Simulation summary

compound & space group & case & theory & result \\
\hline
KN3 & P4/mmm & on the lattice of RbN3 & PBEsol & average nearest-neighbor distance 1.658 Å; average nearest-neighbor distance at the 8-coordinate K site 3.071 Å \\
MgHfTa$_{2}$O$_{8}$ & C2, no. 5 & -0.5% uniaxial deformation along [001] & PBE & maximum first-shell Mg–neighbour separation r$_{max}$ 2.261 Å; average Poisson strain 0.172 % \\
Cd$_{4}$MnSe$_{5}$ & R3m, no. 160 & - & PBEsol & net magnetic moment μ 0.50 μB/atom \\
ZrGeO$_{4}$ & I$\bar{4}$m2, no. 119 & pressure: 6 GPa & PBEsol & ΔV/V$_{0}$ -3.069 % \\